First-principles data

clean C54-TiSi₂(001), surface Ti atom (bonded to 7 Si, and to N of the adsorbate; 0.1 Å above the adsorbate-free surface's top heavy atom) beside reacted Ti(NEtMe)4 (split into C9H24N3Ti (on Si and Ti) and C3H8N (on Ti)), at a coverage of 0.64/nm²
functional: r2SCAN+rVV10
remark: the thin slab distorts; the surface is metastable, as it has a lower form; other products may be lower
length of the shortest titanium–silicon bond: 2.60 angstrom
longest Ti–Si bond: 2.95 angstrom
bond length between surface Ti and adsorbate N: 2.14 angstrom